| compound | space group | system | method | remark | result |
|---|---|---|---|---|---|
| tetragonal GeMg2Sb4Si | I-4, tetragonal | - | TM | - | calculated band gap Eg 0.59 eV |
| tetragonal AlLiO2 | I-42d, tetragonal | - | MACE-MPA-0+D3(BJ) (machine-learned potential) | without LO-TO splitting | highest Γ-point phonon frequency 745 cm^-1 |
| orthorhombic HfNi2Sc | Cmmm, orthorhombic | - | PET-OMat-S (machine-learned potential) | - | maximum zone-centre vibrational frequency of the computational cell 230.8 cm^-1 |
| monoclinic Ag5Ba2SSbSe5 | Cm, monoclinic | - | SevenNet-0 (machine-learned potential) | - | heat of formation -0.71 eV/atom |
| tetragonal CdPbSb4Sn2 | I-4, tetragonal | ε_biax = +1.6% in the (001) plane | PBEsol | - | frequency of the lowest Γ-point optical mode (negative values denote imaginary frequencies) 18.62 cm^-1 |
| trigonal HfSeTe | P3m1, trigonal | at a pressure of 1.5 GPa | sX-LDA | - | volume per atom 24.8 Å3/atom |
| tetragonal Pd4Ru2Sc3Zr3 | I4/mmm, tetragonal | - | HSE06 | - | electronic DOS in a window of about ±0.4 eV centered on the Fermi energy 0.491 states/eV per atom |
| Ba3Ti2S6 | I4/mmm | -1% biaxial strain in the (001) plane | rev-vdW-DF2 | - | magnetization M 0.03 Bohr magnetons per atom |
| NbAs | I41md | - | BLYP | - | frequency of the lowest Γ-point optical mode (negative values denote imaginary frequencies) 133.5 cm^-1 |
| Ta3V2W | Cmmm | on the lattice of Ta3Nb2W | PBEsol | - | electronic DOS in a window of about ±0.2 eV centered on the Fermi energy 1.424 states/eV per atom |
| CsRbSe | F-43m | - | PBEsol | - | heat of formation -1.07 eV/atom |
| TaV | Pm-3m | 1 + 1 superlattice | LDA+SOC | - | electronic DOS in a window of about ±0.4 eV centered on the Fermi energy 1.628 states/eV per atom |
| trigonal B4In2P3Sb3 | P3m1, trigonal | - | r2SCAN | without LO-TO splitting | highest Γ-point phonon frequency 734 cm^-1 |
| tetragonal NbRh | P4/mmm, tetragonal | - | CHGNet 0.3.0 (machine-learned potential) | without LO-TO splitting | highest Γ-point phonon frequency 122 cm^-1 |
| Zr2MoAu | Fm-3m | +1% biaxial strain in the (001) plane | HSE06 | - | volume per atom 19.1 Å3/atom |
| cubic AsCu3Se4 | P-43m, cubic | - | r2SCAN+D4 | - | volume per atom 21.1 Å3/atom |